Calculated properties

At the HSE level, the cesium strontium tin sulfide Cs2SrSn2S4 [C2/m, #12] shows a highest zone-centre vibration of the computed cell of 300.2 cm⁻¹.